Simulation summary

HSE06 hybrid DFT gives F on O's site next to Y on Hf's site in HfO2 (space group Pca21) (charge -1, spin 1/2, on the O site with 3 Hf at a mean 2.10 Å, about C1 symmetry, nucleus: O with 3 Hf at 2.05 to 2.17 Å and 1 Y at 2.91 Å, 2.17 Å from the atom with the most spin) (remark: this charge is never the stable one; the electron may be partly the host's own) an a_iso(¹⁷O) of -12.8 MHz, an anisotropic ¹⁷O hyperfine coupling constant b (A∥ = a + 2b) of -5.61 MHz, an oxygen-17 quadrupole coupling constant (QCC) of 1.82 MHz, an asymmetry parameter η of 0.42, a ∫(ρ↑ − ρ↓) dV over the atom's Voronoi cell of 0.071 electrons and an atomic s spin population ρs (PAW sphere) of 0.001 electrons.
LAK with a full core hole on r²SCAN geometries gives an O atom (neighbours Zn at 1.91 Å (which has 4 O), In at 2.08 Å (6 O), In at 2.13 Å (6 O)) in In-Zn-O in the amorphous phase (In:Zn at. ratio 1:5) (defect-free quenched configuration #5, spectral broadening 1 eV, measured ZnO peak used as the energy calibration standard) (remark: not checked against measurements; a learned potential made the glass) a maximum cross-section σ_max of the 1st of 3 O K-edge absorption peaks of 0.87 Mb, a maximum cross-section σ_max of O K-edge absorption peak 2 of 3 of 0.89 Mb and a photoabsorption cross-section σ at the 3rd of 3 O K-edge peaks of 0.35 Mb.
RPBE//rev-vdW-DF2 gives CH3OH on the (10-15) face of ruthenium precovered by N,N′-dimethylacetamidinate at 2.4 per nm² (1.69 nm² cell, Me-amd: N,N'-dimethylacetamidinate) (remark: the same calculation in rev-vdW-DF2 missed its lab check on clean surfaces; the clean surface's cell may differ in width) a coverage-induced change in adsorption energy from the clean surface (positive if weaker) of 0.68 eV.
PBEsol on HSE06 geometries predicts that nitrogen in an interstitial position (N_i) in IGZO (space group P2/m, monoclinic) (Ga and Zn ordered in rows, charge 0, spin 1/2, about Cs symmetry, nucleus: In with 5 O at 2.16 to 2.19 Å and 1 N at 2.18 Å, 2.18 Å from the atom with the most spin) (remark: the isotropic part lacks core polarization) has an isotropic hyperfine coupling constant a_iso for ¹¹⁵In of -136 MHz and an anisotropic ¹¹⁵In hyperfine interaction constant b (A∥ = a + 2b) of -2.68 MHz.
r²SCAN on r²SCAN+rVV10 geometries predicts that a C atom (in C5HCuF6O2; bonded to O and 2 C; one of 2 alike) of the adsorbed product of the step Si-H* + Cu(hfac)2 → Si-Cu(hfac)* + Hhfac on Si(100)-(2×1), with one H on each dimer atom (coverage 0.85 per nm²) (remark: the product may have lower forms; less sure, as electrons probably drifted into a level that the hole pulls down) has a Bader charge on C in the core-hole state, including the charge of the hole of -0.28 e and an increase in the adsorbate's Bader electron population with the core hole (an overestimate of the charge transfer) of 0.25.
r2SCAN meta-GGA gives Sb in place of Si at the CoSi(001) (B20) / TiN(111) (N-terminated) coincidence interface (one solute atom per 1.15 nm², with TiN strained 1.5% and -2.4% to fit a 6:15 surface-cell match at 0° rotation) (remark: not checked against measurements; an idealized interface, with no sites tried inside the TiN; r2SCAN probably overstates its magnetism; may not be fully relaxed; the host has moments that may be an artifact; the interface was relaxed in a higher electronic state) a free-surface segregation energy from a substitutional site in bulk CoSi (negative if bound), solute on the CoSi fracture surface of -3.09 eV.
HSE06+D3(BJ)//r²SCAN+rVV10 gives a lone Bi adatom on pristine Ge(100) (asymmetric dimers, p(2×2) periodicity) (no chemical reaction with the support) (remark: the same calculation in r2SCAN+rVV10 missed its lab check; may include a change of the surface itself) a −E_ads, relative to the free atom (positive for stable adsorption) of 2.49 eV.
r²SCAN+rVV10 gives one triplet O2 molecule in Y2Si2O7 in the amorphous state (most favorable site in one cell, center to nearest glass atom 2.36 Å before insertion, shortest contact after insertion 2.55 Å for O–Y) (remark: not checked against measurements; a learned potential made the glass; the search can miss sites where the gas takes an electron or reacts) an insertion energy (from the gas phase, negative when bound) of 0.13 eV and a ΔZPE of dissolution of 0.05 eV.
r2SCAN meta-GGA predicts that an O atom (bonded to 2 Ga and 1 Zn; 2.79 Å from the defect) at an O vacancy holding one H (charge -1; as H on metal; the missing O was bonded to 2 Ga and 1 Zn; nearest metals Ga at 1.5 Å, Ga at 1.7 Å, Zn at 2.1 Å, Zn at 3.2 Å and Zn at 3.4 Å) in amorphous In-Ga-Zn oxide (In:Ga:Zn = 1:1:2) (remark: not checked against measurements; a learned potential made the glass; metals trap two of the electrons, and in HSE06 such forms are almost never as stable as charge +1; without the cell's charged background, about 0.2 eV higher per unit of positive charge; with the core hole its sign may differ) has an O 1s binding energy shift in the initial-state approximation, relative to the O mean in the pristine film of 0.39 eV and an initial-state contribution to the O 1s binding energy shift, referenced to the same atom with no defect present of -0.14 eV.
r2SCAN meta-GGA predicts that a Ge dangling bond (backed by two Si and one Ge) with added OH near the interface of SiO2 on relaxed Si0.5Ge0.5(001) (0.5 Å from interface 2 on the Si0.5Ge0.5 side) (remark: one site in one model; one charge is only metastable; a lower structure may be missing; the passivant doesn't stay bonded at the defect; the defect moves or rebonds away from this site; its rebonding leaves an atom further out short of a bond; its depth differs with its charge; the same calculation in HSE06 missed its lab check) has an ε(0/-1) − E_VBM, Si0.5Ge0.5 of 1.18 eV.
ωB97M-V/SMD//B3LYP-D4 predicts that HF2⁻-mediated Si–P bond cleavage in SiF3–PH2 in water, a cluster model of phosphorus-doped silicon (3 added explicit waters, c(etchant) = 1 mol/L, along the associative path) (remark: this method missed its lab check; rough, as its top isn't a saddle) has a largest free energy barrier at 25 °C measured from the reactants or any preceding minimum of 33.3 kJ mol⁻¹ and a log10(k_Eyring/s⁻¹) per bond at 25 °C with 1 mol/L etchant of 7.0.
PBEsol on HSE06 geometries predicts that an aluminum atom occupying an yttrium lattice site (AlY) in cubic yttria (charge +2, spin 1, on the Y site with 6 O at a mean 2.28 Å, about C2 symmetry, nucleus: Y with 6 O at 2.22 to 2.48 Å, 2.34 Å from the atom with the most spin, mean of 2 alike) (remark: the isotropic part lacks core polarization) has a ⁸⁹Y isotropic hyperfine coupling constant of 2.10 MHz and an A_dip(⁸⁹Y) (A∥ = A_iso + 2A_dip) of 0.10 MHz.
r²SCAN ΔSCF on HSE06 geometries gives an O atom (bonded to 1 H at 0.97 Å and 3 Ga at 2.04 to 2.17 Å; bonded to the added H; 0.7 Å into the β-Ga2O3 from the interface) at interstitial H (charge +1; 0.1 Å into the amorphous Al2O3 from the interface) in a stack of amorphous Al2O3 on β-Ga2O3(-201) (remark: atoms' shifts narrowly missed their lab check; one small model of the interface; the glass has partly ordered) an O 1s BE shift vs. the same atom without the defect of 2.62 eV.
r²SCAN+rVV10 predicts that the band of the Si-O stretch of OH bonded to Hf and Si (mixed with the torsion of OH bonded to Si; 2 modes per cell) at the reacting site before the step O-H* + O-Hf(OH)3* → (O)2Hf(OH)2* + H2O (earlier: HfCl4 binds at O-H and loses Cl as HCl, then H2O replaces the grafted group's Cl with OH, releasing HCl (three times)) on a-SiO2 terminated by OH at an areal density of 4.1 nm⁻² (1.5 nm² per periodic cell) (remark: such values missed their lab check in r2SCAN+rVV10; one small patch, and a learned potential made the glass) has an intensity-weighted band centre (harmonic) of 915 1/cm and a harmonic frequency with H replaced by D of 837 1/cm.
r2SCAN meta-GGA gives rock salt ZnO with Na on 25% of the cation sites and Y on 25% of the cation sites (stress-free, one quasi-random Zn24Na12Y12O48 cell) (remark: not checked against measurements) an a-axis lattice constant of 4.550 Å.
r²SCAN+rVV10 predicts that one He atom in amorphous GeSe2 (at one cell's lowest site, centred 3.35 Å from the nearest atom of the undisturbed glass, closest contact He to Se 3.37 Å, at rest) (remark: a learned potential made the glass) has a highest harmonic vibrational wavenumber of the guest in the rigid glass of 130 1/cm, a 2nd largest harmonic wavenumber of the guest species with the host immobilized of 90 1/cm and a rigid-host harmonic frequency ω of guest mode 3 (in descending order of frequency) of 70 1/cm.
RPBE on r²SCAN geometries gives Be_Zr substitutional defect in amorphous Ni50Zr50 (averaged over the different sites) (remark: not checked against measurements; a learned potential made the glass; only 2 sites gave a value) an E_sub (vs. bulk Be and bulk Zr) of 0.53 eV.
HISS predicts that a Ga dangling bond (backed by two As and one O) with Ge in place of the Ga near the interface of Al2O3 on cation-terminated In0.5Ga0.5As(001) (0.4 Å into the In0.5Ga0.5As from interface 1, its upper cation-terminated (001) face against Al2O3) (remark: one site in one model; shallow levels aren't counted) has an equilibrium defect charge state across the full band gap of In0.5Ga0.5As of 0.00 e.
ωB97M-V/C-PCM//B3LYP-D4 predicts that the aqueous oxidation of the Si-Si bond of SiF3-SiH2CH3 (a cluster model of carbon-doped silicon) by peracetic acid (3 extra explicit H2O, [etchant] = 1 M, multistep oxidation pathway) (remark: this method missed its lab check) has a largest free energy barrier at 25 °C measured from the reactants or any preceding minimum of 67.9 kJ mol⁻¹ and a log10(k_Eyring/s⁻¹) per bond at 25 °C with 1 mol/L etchant of 0.9.
PBEsol ΔSCF on r²SCAN+rVV10 geometries predicts that a C atom (in C9H24HfN3; bonded to 3 H and N; one of 3 alike) of the adsorbed product of the step O-H* + Hf(NEtMe)4 → O-Hf(NEtMe)3* + HNEtMe on hexagonal La2O3(0001) hydroxylated to 10.0 OH groups/nm² (surface coverage 0.83 nm⁻²) (remark: not checked against measurements; one of several forms of this termination; the surface is metastable, as it has a lower form; the product may have lower forms; a little less sure, as it converged slowly) has a carbon 1s core-electron binding-energy shift relative to C bonded to 3 H and N in gaseous Hf(NEtMe)4, averaged over 4 such atoms of -1.53 eV.
HSE06 on r²SCAN geometries predicts that an O atom (bonded to 1 In and 2 Ga; 3.84 Å from the defect) at an O vacancy holding one H (charge +1; as H on metal; the missing O was bonded to 2 Ga; nearest metals Ga at 1.8 Å, Ga at 2.0 Å, Ga at 2.7 Å, In at 3.3 Å and In at 3.6 Å) in In-Ga-O in the amorphous phase (In:Ga at. ratio 1:2) (remark: such values missed their lab check; a learned potential made the glass) has a C_Q(¹⁷O) of 5.38 MHz.
HSE06 hybrid DFT predicts that Mo on In's site next to interstitial O in bixbyite In2O3 (space group Ia-3) (charge 0, spin 1/2, on the In site with 6 O at a mean 2.19 Å, about C1 symmetry, nucleus: In with 7 O at 2.14 to 2.30 Å, 3.52 Å from the atom with the most spin) has a quadrupolar coupling constant CQ of ¹¹⁵In of 130 MHz, an asymmetry parameter η of 0.86, a ∫(ρ↑ − ρ↓) dV over the atom's Voronoi cell of 0.005 electrons, an atomic s spin population ρs (PAW sphere) of 0.004 electrons and a net p-electron spin within the atom's projector augmented-wave sphere of 0.002 electrons.
r2SCAN meta-GGA gives decohesion at a (10-10) layer of sulfur atoms substituting for nitrogen in aluminum nitride (space group P6_3mc, hexagonal) (hexagonal wurtzite, sulfur at 1.62 atoms per nm² or 1 per 4 primitive cells in the plane, uncharged cell, split between atomic planes 1.79 Å apart exposing Al and N on both surfaces, S on the relaxed free surface after separation) (remark: may depend on the slab's thickness; on a k-mesh that may miss the band edges) a calculated slab band gap including surface states of 0.98 eV.
r²SCAN on HSE06 geometries predicts that a tungsten atom occupying a hafnium lattice site next to an aluminum atom occupying a zirconium lattice site (WHf–AlZr) in HZO (space group Pc, monoclinic) (polar orthorhombic phase, Hf and Zr in alternate (001) planes, charge -2, spin 3/2, about C1 symmetry, nucleus: Zr with 7 O at 2.02 to 2.41 Å, 3.06 Å from the atom with the most spin) (remark: hardly checked against measurements for such a metal; the isotropic part lacks core polarization; in a test radical the isotropic part was over 25% off the all-electron value) has a Zr-91 spin-dipolar hyperfine constant A_dip (A∥ = A_iso + 2A_dip) of -1.07 MHz.
r²SCAN-D4//ωB97X-D3(BJ) predicts that the gas-phase protolysis Ru(acac)2(CO)2 + N2H4 → Ru(NH2NH)(acac)(CO)2 + Hacac (Hacac: acetylacetone (enol), acac: acetylacetonate) (remark: the same calculation in ωB97M-V missed its lab check on activation energies) has an activation enthalpy at 298 K relative to the separated reactants on the singlet surface of 75.8 kJ mol⁻¹.
DD-PBE0 on HSE06 geometries predicts that a chromium atom occupying a germanium lattice site (CrGe) in rutile germania (space group P4_2/mnm, tetragonal) (charge +1, spin 1/2, about D2h symmetry, nucleus: O with 3 Ge at 1.87 to 1.92 Å, 3.34 Å from the atom with the most spin, mean of 4 alike) has an a_iso(¹⁷O) of -0.67 MHz, an anisotropic ¹⁷O hyperfine coupling constant b (A∥ = a + 2b) of -0.20 MHz, an oxygen-17 quadrupole coupling constant (QCC) of 7.96 MHz and a ∫(ρ↑ − ρ↓) dV over the atom's Voronoi cell of -0.002 electrons.
r²SCAN on HSE06 geometries predicts that an indium atom occupying a gallium lattice site next to a fluorine atom occupying a nitrogen lattice site (InGa–FN) in wurtzite gallium nitride (space group P6_3mc, hexagonal) (charge +1, spin 1/2, about Cs symmetry, nucleus: Ga with 4 N at 1.93 to 1.95 Å, 3.26 Å from the atom with the most spin, mean of 2 alike) (remark: this charge is never the stable one; the sign means little, as η is near 1) has a ⁶⁹Ga quadrupole coupling constant of 3.73 MHz.
ωB97X-D3(BJ) predicts that the gas-phase abstraction Rh(EtCp)(CO)2 + O → Rh(cyclo[C(CH2CH2)CHCHCHCH])(CO)2 + OH has a C–H interatomic distance for the bond that reacts in the first reactant of 1.10 Å, a MBO of the reacting C–H bond in reactant 1 of 0.97, a Hirshfeld charge of Rh in the first reactant of 0.21 e and a q_Hirshfeld(C) at the reaction site in the first reactant of -0.12 e.
LAK on r²SCAN geometries predicts that an O atom (bonded to 1 Ga and 3 Zn at 1.86 to 2.04 Å) in amorphous indium gallium zinc oxide with an atomic ratio of In:Ga:Zn = 1:3:6 (quenched structure 5, no defects) (remark: such values missed their lab check; a learned potential made the glass) has a C_Q(¹⁷O) of -1.14 MHz.
harmonic transition-state theory on RPBE//rev-vdW-DF2 predicts that the elementary step PFO* + * → PF* + O* on Rh(100) has a log10 of the rate constant of the forward reaction in s⁻¹ at 200 °C of 0.6, a log10 of the rate constant of the forward reaction in s⁻¹ at 300 °C of 2.8, a log10 of the rate constant of the forward reaction in s⁻¹ at 400 °C of 4.3 and a log10 kb (s⁻¹ per site, unit coverages) at 300 °C of -0.3.
r²SCAN+rVV10 predicts that the reaction Si-O + H2S → Si-SH + H-O of one molecule with one Si-O bond in HfSiO4 in the amorphous state (for cleavage of one 1.6 Å bond selected for a low transition-state energy, where the attacked Si has 4 O neighbors and the departing O has 2 Si neighbors, with an Si–O–Si angle of 130°) (remark: this method missed its lab check on reaction energies; a learned potential made the glass; the search is unsure in glasses with a metal; the molecule splits at another bond first; the attacked bond doesn't fully break) has a ΔrE relative to the infinitely separated molecule and glass, negative if exoergic of -0.25 eV.
r²SCAN-D4/SMD//B3LYP-D4 with 12 explicit outer waters predicts that the reaction [GaI(H2O)5]²⁺(aq) + I⁻(aq) ⇌ [GaI2(H2O)4]⁺(aq) + H2O (remark: the same calculation in ωB97M-V/SMD missed its lab check; the method's mean absolute error on like measurements is 2.9 log units) has a log10 of the association constant at 25 °C of -5.1.